Simulation summary

At the r2SCAN level, Nb3Ag2O7F3 [P2_1] shows a bulk modulus of 53 GPa. At the r2SCAN level, Ti5KO8 [Cm] shows a bulk modulus of 105 GPa. According to r2SCAN, RhFe3NbZr [R3m] has a bulk modulus of 170 GPa. At the r2SCAN level, Ti3Nb7B20 [Pmmm] shows a bulk modulus of 287 GPa. At the r²SCAN+rVV10 level, Al2Na2Si2Te2Se5S [P-1] shows a bulk modulus of 21 GPa. At the r2SCAN level, Ba3Ga4O6(AsO4)2 [P321] shows a bulk modulus of 91 GPa. At the r²SCAN+U level, Mo12Al12O35N [Cm] shows a bulk modulus of 136 GPa. At the r2SCAN level, PbHf3O8 [P2] shows a bulk modulus of 169 GPa.